Computed values

compound	space group	case	method	remark	result
monoclinic PS2SeZn	C2/m	-	GLLB-SC	-	reciprocal of the direction-averaged inverse hole effective mass 0.708 m_0
Mn3Sn	P63/mmc	(10-10) surface, 13.9 Å film	GGA-PBEsol	doubtful	surface energy 1.3 J/m2
rhombohedral CaFNSr	R3m	point defect Cl_{F}, on 1 of 13 sublattice sites	HSE06 hybrid DFT	-	calculated width of the largest electronic gap close to EF 2.862 eV; calculated energy gap between occupied and unoccupied states 2.862 eV
B2 CoFe	Pm-3m	point defect Zn_{Fe}, on 1 of 16 sublattice sites	PBEsol+DMFT	-	largest long-lived d-shell local moment in the paramagnetic state 2.444 μB; largest unscreened (instantaneous) d-shell local moment 2.700 μB
orthorhombic Bi2F2OS	Pmc21	-	optB88-vdW	-	calculated width of the largest electronic gap close to EF 2.470 eV; calculated energy gap between occupied and unoccupied states 2.470 eV
Sn3Ge3Si8	R3m	H substituting for Ge (site 3 of 3), 1 in 9	GAM	-	calculated energy gap between occupied and unoccupied states 0.000 eV
B2 CoAl	Pm-3m	V substituting for Co, 1 in 16	r2SCAN meta-GGA	doubtful	a 2.847 angstrom; average bond length at the dopant site (8 nearest neighbors) 2.536 angstrom; volume change per atom 2.590 %
triclinic Rb2S4SeTe	P1	-	HSE06 hybrid DFT	-	cell volume per atom 33 Å3/atom
Cd5S4Se	R-3m	(11-20) surface, 5.8 Å film	r2SCAN+D4	-	electron work function 5.0 eV
monoclinic TaTe6Zr2	C2/m	sheet, 1 ML	DFT-LDA	-	density of states N(E) averaged over approximately EF ± 0.2 eV 0.499 states/eV per atom
rhombohedral CS3Te3Y8	R-3m	neutral point defect Vac_{Te}, simulation box of 30 atoms	r2SCAN meta-GGA	-	density of states N(E) averaged over approximately EF ± 0.4 eV 0.458 states/eV per atom
trigonal LiTe2Ti	P-3m1	(11-20) surface, 9.7 Å thick	BEEF-vdW	-	net magnetization 0.1 Bohr magnetons per atom
hexagonal OSc3	P6322	(11-20) surface, 8.4 Å thick	HSE12s	-	calculated band gap 0.0 eV
tetragonal FeMgSc2	P4/mmm	(110) surface, 11.0 Å thick	HSEsol	-	density of states N(E) averaged over approximately EF ± 0.2 eV 0.523 states/eV per atom
tetragonal Hf2Pt3	I4/mmm	(001) surface, 21.8 Å thick	r2SCAN+D3(BJ)	-	electron work function 5.1 eV
Sr2Cu6As5	I4/mmm	(101) surface, 4.1 Å film	rev-vdW-DF2	-	density of states N(E) averaged over approximately EF ± 0.2 eV 0.257 states/eV per atom